We ran r²SCAN on r²SCAN+rVV10 geometries on an S atom (in SH; bonded to H, and to Si of the surface; donating an H bond to N) of reacted H2S (split into SH (on Si) and H (on N)) on pristine (0001) facet of β-phase Si3N4 (coverage 0.67 per nm²) (remark: the surface is metastable, as it has a lower form; other products may be lower) and found that its Q_Bader of S (ground state) is -0.87 e, its net Bader charge of the core-ionized sulfur atom, core-hole charge included is -0.48 e and its number of electrons gained by the adsorbate on core-hole formation from Bader analysis, which overestimates the charge transfer is 0.34.